Task: estimate the revTPSS result for CaIn2Si2 (space group P4mm) (remark: doubtful: it includes the strain energy of another functional's geometry).
Answer: enthalpy of formation 0.03 eV atom⁻¹

Task: estimate the PBEsol result for Ta2Nb3VN6 (space group P3m1).
Answer: enthalpy of formation -1.35 eV atom⁻¹

Task: estimate the LAK result for KYOS (space group Pmm2).
Answer: enthalpy of formation -2.35 eV atom⁻¹

Q: What does PBE give for rhombohedral potassium iodate (started as R3m)?
A: The enthalpy of formation is -0.89 eV atom⁻¹.
Measurements on KIO3 (P1) find a formation enthalpy of -119.5 kcal/mol (single crystal, 298 K).

Q: What does PBE+U give for K2Fe2Sn2O7 (space group P-1)?
A: The enthalpy of formation is -1.77 eV atom⁻¹.

Task: estimate the PBE result for Ge3Si3N8 (space group R-3m).
Answer: enthalpy of formation -0.46 eV atom⁻¹

Q: What does PBE give for MnFe4Pt2Ni3 (space group Pm)?
A: The enthalpy of formation is -0.11 eV atom⁻¹.

Task: estimate the PBE result for La2YAl3O9 (space group Cmmm).
Answer: enthalpy of formation -3.23 eV atom⁻¹

Task: estimate the rSCAN result for rhombohedral perovskite BiAlO3 (remark: doubtful: it includes the strain energy of another functional's geometry).
Answer: enthalpy of formation -2.34 eV atom⁻¹

Task: estimate the RPBE result for InGaAlSb3 (space group P1) (P1 order with 62% unlike pairs) (remark: doubtful: it includes the strain energy of another functional's geometry).
Answer: enthalpy of formation -0.15 eV atom⁻¹

Q: What does MACE-MPA-0 (machine-learned potential) give for Pd3Au3In2 (space group R-3m)?
A: The enthalpy of formation is -0.28 eV atom⁻¹.

Task: estimate the PBE result for Nd2Fe15Co2 (space group R-3m).
Answer: enthalpy of formation 0.05 eV atom⁻¹

Task: estimate the LDA result for Hf2WTiO8 (space group C2/m) (remark: doubtful: it includes the strain energy of another functional's geometry).
Answer: enthalpy of formation -3.21 eV atom⁻¹

Q: What does PET-MAD-S 1.6 (machine-learned potential) give for wurtzite GeC (space group P63mc) (started as wurtzite)?
A: The enthalpy of formation is 0.36 eV atom⁻¹.

Q: What does vdW-DF give for CoNiTe2 (space group R-3m)?
A: The enthalpy of formation is 0.26 eV atom⁻¹.

Task: estimate the PBEsol result for Sr2Ti2Sb2OF2 (space group I4/mmm).
Answer: enthalpy of formation -2.31 eV atom⁻¹